Simulation summary

When γ-HFeO₂ in Cmcm, #63 (pressurized to 10 GPa) is calculated with r2SCAN meta-GGA (remark: not the ground state), the largest local spin magnetic moment μ_spin is 4.169 Bohr magnetons. In the lab, HFeO2 (α (goethite), Pnma) at ambient pressure shows an ordered moment of 4 μB (for Fe). We ran r2SCAN meta-GGA on monoclinic CsCuCoF₅ in C2/c, #15 and found that its largest local spin magnetic moment μ_spin is 2.770 Bohr magnetons. We ran r2SCAN meta-GGA on orthorhombic RbMn₂F₆ in Imma, #74 and found that its largest local spin magnetic moment μ_spin is 4.470 Bohr magnetons. We ran LAK on rock-salt MnO in Fm-3m (remark: not the ground state) and found that its largest local spin magnetic moment μ_spin is 4.549 Bohr magnetons. In experiments on it, the ordered moment is 4.58 μB (for Mn). We ran r2SCAN+rVV10 on cubic Pb₂FeTeO₆ in Fm3̄m, #225 and found that its largest local spin magnetic moment μ_spin is 3.882 Bohr magnetons. We ran HSE06 hybrid DFT on cubic Cs₂NaNiF₆ in Fm3̄m, #225 and found that its largest local spin magnetic moment μ_spin is 1.015 Bohr magnetons. We ran r2SCAN meta-GGA on monoclinic NiZn₂Ta₂O₈ in C2/c, #15 and found that its largest local spin magnetic moment μ_spin is 1.700 Bohr magnetons. We ran DFT (PBE) on orthorhombic Cr₂OSeBr₂ in Pmm2, #25 and found that its largest local spin magnetic moment μ_spin is 3.448 Bohr magnetons. When Cs2CoS2 in Ibam is calculated with HSE06 hybrid DFT, the largest local spin magnetic moment μ_spin is 2.489 Bohr magnetons. We ran r2SCAN+rVV10 on NiVSbO6 in Cc (on the lattice of NiVBiO6) and found that its largest local spin magnetic moment μ_spin is 1.586 Bohr magnetons. We ran DFT-LDA on hexagonal La₄NiOS₆ in P6₃mc, #186 and found that its largest local spin magnetic moment μ_spin is 1.138 Bohr magnetons. When monoclinic Li₂TlVO₄ in P2/c, #13 is calculated with PBE+U, the largest local spin magnetic moment μ_spin is 1.780 Bohr magnetons.